r2SCAN run on silicon telluride (Si₂Te₃) (R3̄m, #166) finished: ratio of the second-greatest to the greatest of the three principal plasma energies = 1, share of sunlight that a flat surface absorbs = 49 %, plasmonic quality −ε1/ε2 at 1550 nm = 0.61, reflectance at 1550 nm = 64 %, contrast of the reflectance between polarisations at 1550 nm = 42 points
r2SCAN run on Ca₂Sr₃Ge (P4₁32, #213) finished: shear modulus = 6 GPa, Young's modulus = 16 GPa
HSE06 run on CuRb₅As₂ (P6₃/mmc, #194) finished: calculated least direct gap = 0.90 eV
LDA run on Mo₄C₃ (C2/m, #12), (3 1 1̄) surface finished: surface energy = 1.6 J/m2
r2SCAN+U run on WSi2O6 (C2/c) (remark: without LO-TO splitting) finished: top optical phonon = 1126 cm-1
HSE06+D3 run on BONH2 (P-1) finished: energy of formation = -1.2 eV/atom
Boltzmann equation in r2SCAN run on RbPO3 (P-421c), temperature: 300 finished: mean lattice thermal conductivity in r2SCAN at 300 K = 0.55 W/(m K), lattice thermal conductivity in its worst direction at 300 K by the Boltzmann equation in r2SCAN = 0.48 W/(m K), ratio of the best direction's lattice thermal conductivity to the worst's at 300 K by the Boltzmann equation in r2SCAN = 1.22, mean width of the phonons, as a share of their frequency, at 300 K by the Boltzmann equation in r2SCAN = 6.90 %, share of the lattice thermal conductivity that is tunnelling between modes at 300 K by the Boltzmann equation in r2SCAN = 51.00 %
r2SCAN+rVV10 run on ZnCdTe₂ (I4̄2d, #122) finished: calculated Kane energy of the transition across the least direct gap = 13.52 eV